| Formula | Symmetry | System | Method | Result |
|---|---|---|---|---|
| YCuAu2 | Pmmn | (001) surface | r2SCAN+rVV10 | work function 4.19 eV |
| Fe2CaO3 | Pmmn, #59 | - | r2SCAN+U | volume 11.5 Å³ per atom |
| AlCu5O4 | C2, #5 | - | r2SCAN | density 5.18 g/cm³; energy above competing phases 186 meV/atom; cohesive energy 4.48 eV/atom |
| Cu2Nb2B | Pm, #6 | - | r2SCAN | computed band gap 0.00 eV |